First-principles data

Task: estimate the WC result for Ga3AlN3As (Pm) (remark: doubtful: it includes the strain energy of another functional's geometry).
Answer: ΔEf -0.58 eV/atom